Computed values

| Crystal | Symmetry | Case | Method | Remark | Surface energy [J/m²] |
|---|---|---|---|---|---|
| ordered Zr0.25Ti0.75(10-11) surface | P6_3/mmc | - | DFT (r2SCAN) | - | 2.07 |
| InZnPSe(11-23) surface | R3m | - | r2SCAN+rVV10 | may be polar | 0.92 |
| OsGe(111) surface | P2_13 | - | DFT (r2SCAN) | may be polar | 1.89 |
| CdHg2TeSe2(010) surface | Cmc2_1 | - | r2SCAN+rVV10 | - | 0.28 |
| YMn2Ge2 | I4/mmm | (104) surface | DFT (r2SCAN) | - | 1.18 |
| K3I2Br(21-32) surface | P-3m1 | - | DFT (r2SCAN) | - | 0.18 |
| TiMnFe4 | P-3m1 | (11-20) surface | DFT (r2SCAN) | - | 2.29 |
| wolframite-type scandium orthoniobate(110) surface | P2/c | - | DFT (r2SCAN) | - | 1.24 |
| IrCoCa2O6(010) surface | P2_1/c | - | DFT (r2SCAN) | - | 1.18 |
| AlFe5Si4(105) surface | P4/mmm | spin polarisation off | DFT (r2SCAN) | - | 2.32 |
| CoV8(3-2-12) surface | R-3 | - | DFT (r2SCAN) | - | 2.78 |
| MnZrSi2(100) surface | Immm | - | DFT (r2SCAN) | - | 1.82 |
| NaClF4(102) surface | I4/mcm | - | DFT (r2SCAN) | - | 0.25 |
| Th2C(10-17) surface | R-3m | - | DFT (r2SCAN) | - | 0.98 |
| AlNbHf2(110) surface | Cmcm | - | DFT (r2SCAN) | - | 1.97 |
| RhFeS4(10-1) surface | P2_1/c | - | DFT (r2SCAN) | - | 0.68 |
| ScAsTe(001) surface | P4/nmm | - | r2SCAN+rVV10 | - | 0.36 |
| C6H14N4(100) surface | C2/c | - | r2SCAN+rVV10 | - | 0.12 |
| CaMg2Sb2 | P-3m1 | (10-12) surface | DFT (r2SCAN) | - | 0.62 |
| Ti2LuNaO6(110) surface | Pmn2_1 | - | DFT (r2SCAN) | - | 1.30 |
| Sn2Ga2Co3(114) surface | Immm | - | DFT (r2SCAN) | - | 1.07 |
| ZrPbO4(213) surface | I4_1/a | - | DFT (r2SCAN) | - | 1.12 |
| Pd3Mn2(110) surface | Cmmm | - | DFT (r2SCAN) | - | 1.80 |
| Cd5Au2Sr(110) surface | Immm | - | DFT (r2SCAN) | - | 0.72 |